compound	case	method	remark	infrared intensity per cell, sum of the two in-plane polarizations [km/mol]
α-cristobalite SiO2(101) with 4.9 single silanols per nm²	band of the C-H stretch of CH bonded to two C and Hf (10 modes per cell) at the reacting site after the step O-H* + HfCp2Me2 → O-Hf(C5H5)2Me* + CH4, 1.6 nm² cell	DFT-PBEsol	not checked against measurements; the product may have lower forms; rough, from few k-points	20